DFT results

KSbO3 (space group R-3)
functional: r2SCAN+rVV10
bulk modulus: 82 GPa

W$_{12}$Y$_{11}$LiO$_{48}$ (space group No. 8)
functional: r2SCAN+U
density: 7.10 g/cm³
energy above competing phases: 95 meV/atom

Co$_{4}$(H$_{2}$PO$_{3}$)(H$_{3}$PO$_{2}$)(H$_{2}$PO$_{2}$)$_{2}$Cl$_{5}$·3H$_{2}$O (space group No. 1)
functional: r2SCAN+U+rVV10
magnetic moment: 0.0 μB/atom

MoHfC$_{2}$ (space group No. 160)
functional: r²SCAN
bulk modulus: 294 GPa